Calculated properties

Crystal; Space group; System; Theory; Remark; Result
zinc-blende GaAs; F-43m, no. 216; nearest-neighbor O_As–Mg_Ga pair, charge 0, atom: O with 2 Ga at 1.97 Å and 1 Mg at 2.00 Å, part of the defect; HSE06 ΔSCF on r2SCAN geometries; "such values missed their lab check; one k-point can split like atoms by about 0.3 eV"; O 1s XPS chemical shift vs. O on the As site (q = +1) -0.41 eV
bare (110) face of InP; -; "O atom (bonded to C, and to In of the surface; accepting an H bond from O) of intact adsorbed hexafluoroacetylacetone (enol), adsorbed at an areal density of 0.68/nm²"; PBEsol ΔSCF on r2SCAN+rVV10 geometries; not checked against measurements; shift in O 1s binding energy from O bonded to C in gaseous Hhfac -2.80 eV
amorphous Ga-Zn-O with Ga:Zn = 1:2; -; "O atom (neighbours Ga at 1.93 Å (which has 4 O), Zn at 1.95 Å (4 O), Zn at 2.00 Å (4 O), Zn at 2.11 Å (5 O); 1.43 Å from the defect) at an O vacancy (charge +2; the missing O was bonded to 1 Ga and 3 Zn; nearest metals Ga at 1.8 Å, Zn at 2.2 Å, Zn at 2.3 Å, Zn at 2.3 Å and Zn at 3.1 Å)"; LAK ΔSCF on r2SCAN geometries; "not checked against measurements; a learned potential made the glass; without the cell's charged background, about 0.2 eV higher per unit of positive charge"; ΔE_B(O 1s) with respect to the pristine-film O average 0.59 eV
(001) silicon with Hf0.5Zr0.5O2 over an interlayer of SiO2; -; "O atom (bonded to 1 H at 0.98 Å, 2 Hf at 2.19 to 2.48 Å and 1 Zr at 2.32 Å; bonded to the added H; 2.1 Å into the amorphous Hf0.5Zr0.5O2 from the SiO2/Hf0.5Zr0.5O2 interface nearest the channel's lower face) at interstitial H (charge +1; 1.4 Å into the amorphous Hf0.5Zr0.5O2 from the SiO2/Hf0.5Zr0.5O2 interface nearest the channel's lower face) in a stack"; r2SCAN ΔSCF on HSE06 geometries; "atoms' shifts narrowly missed their lab check; one small model of the interface; a final state kept from drawing electrons into an empty level; without the defect, a final state kept from drawing electrons into an empty level"; E_B(O 1s, with defect) − E_B(O 1s, same atom without defect) 1.87 eV